DFT results

Calculations on a surface Zn atom (bonded to 3 O, and to O of the adsorbate; 1.8 Å below the adsorbate-free surface's top heavy atom) beside intact adsorbed dicobalt hexacarbonyl tert-butylacetylene on clean a-InGaZnO<sub>4</sub> slab (coverage 0.86 per nm²) with HSE06 ΔSCF on r²SCAN+rVV10 geometries (remark: its lab check passed, but had no case like this; one small patch, and a learned potential made the glass; its calibration, in a metal, may not carry over) yield a binding energy E<sub>b</sub> of the zinc 2p3/2 level with respect to the vacuum level of the surface without adsorbates (calibrated to one measured line) of 1027.92 eV. With PBEsol ΔSCF on r²SCAN+rVV10 geometries, we obtain for a surface Zn atom (bonded to 3 O, and to N of the adsorbate; 0.1 Å above the adsorbate-free surface's top heavy atom) beside the adsorbed product of the step SiMe3(NMe2) → SiMe3* + NMe2* on bare w-ZnO(10-10) (coverage 0.75 per nm²) (remark: its lab check passed, but had no case like this; its calibration, in a metal, may not carry over; the product may have lower forms) a binding energy E<sub>b</sub> of the zinc 2p3/2 level with respect to the vacuum level of the surface without adsorbates (calibrated to one measured line) of 1025.97 eV.